First-principles data

[HSE06 on r²SCAN geometries] amorphous InGaZnO4, O atom (bonded to 1 In and 3 Zn; 3.11 Å from the defect) at interstitial H (charge -1; as a hydroxyl; nearest metals Zn at 2.5 Å, Ga at 2.6 Å, Ga at 2.6 Å, Zn at 2.7 Å and In at 3.0 Å) (remark: such values missed their lab check; a learned potential made the glass; it may ionize in a larger cell; metals trap two of the electrons, and in HSE06 such forms are almost never as stable as charge +1; includes a lasting rearrangement of the glass): C_Q(¹⁷O) = 1.23 MHz